Simulation summary

[r²SCAN+rVV10] C₇H₁₅ClN₂O₄ [P1]: bulk modulus K = 17 GPa